Q: What does rVV10 give for a two-dimensional structure of GeSb$_{2}$S$_{2}$Te$_{2}$ (+1.6% in-plane biaxial strain)?
A: The hole mass (harmonic mean over directions) is 1.472 m_e, the energy relative to the unstrained cell is 3.710 meV/atom and the mean in-plane stress, positive in tension is 1.718 N/m.

Q: What does r²SCAN give for CrKP$_{2}$O$_{7}$ in #5 (remark: doubtful)?
A: The hole mass (harmonic mean over directions) is 5.210 m_e.

Task: estimate the AM05 result for MgSb$_{2}$TiS$_{6}$ in #146.
Answer: hole mass (harmonic mean over directions) 0.613 m_e

Q: What does GGA-PBEsol give for Pb3Ti2SnO9 in P4mm?
A: The hole mass (harmonic mean over directions) is 0.574 m_e.